Computed values

* Rb2AgHgF6 (space group I4/m): r2SCAN meta-GGA crystal density 5.54 g cm⁻³, energy relative to the most stable decomposition products 10 meV per atom, cohesive energy (E$_{coh}$) 3.12 eV atom⁻¹
* LiCrV$_{2}$O$_{6}$ (space group C2/c): DFT (PBE) highest magnetic moment on any atom 2.48 μ_B, spontaneous magnetization 0.52 T, magnitude of the spin polarisation of the Fermi-level density of states 100 %, FM stabilisation energy against the most favourable competing order 8 meV per magnetic atom
* lithium hexafluorobismuthate (LiBiF$_{6}$) (space group R$\bar{3}$): HSE06 hybrid DFT theoretical E$_{g}$^dir 5.23 eV
* bismuth oxybromide (BiOBr) (space group P2$_{1}$3): HSEsol theoretical E$_{g}$^dir 3.51 eV, crystal density 7.98 g cm⁻³, energy relative to the most stable decomposition products 218 meV per atom; vs measured: BiOBr (P4/nmm): smallest direct gap 3.0 eV (293 K, optical absorption); BiOBr (tetragonal, P4/nmm): density 8.08 g/cm³ (298 K)
* LiC$_{8}$I (space group P3): r²SCAN+rVV10 E$_{f}$ -0.25 eV atom⁻¹
* CoSbAs (space group P21/c): r2SCAN meta-GGA V/N 17.6 Å^3/atom
* TaMo$_{3}$Be$_{8}$ (space group P3m1): r2SCAN meta-GGA E$_{f}$ -0.33 eV atom⁻¹
* Li$_{2}$MgSnS$_{4}$ (space group P2/m): r2SCAN meta-GGA V/N 18.1 Å^3/atom
* Cu$_{2}$B$_{2}$S$_{3}$ (space group C2/m), non-spin-polarized: DFT (PBE) crystal density 3.76 g cm⁻³, cohesive energy (E$_{coh}$) 4.37 eV atom⁻¹
* Cs2AgSb (space group Cmcm): r2SCAN meta-GGA crystal density 4.84 g cm⁻³, cohesive energy (E$_{coh}$) 2.20 eV atom⁻¹
* silver thioantimonite (Ag$_{3}$SbS$_{3}$) (space group P6$_{3}$): r²SCAN+rVV10 magnetic moment 0.00 μB/atom
* Sr$_{2}$PtCu$_{3}$ (space group P6/mmm): r2SCAN meta-GGA shear modulus of elasticity 27 GPa, Young's modulus E 70 GPa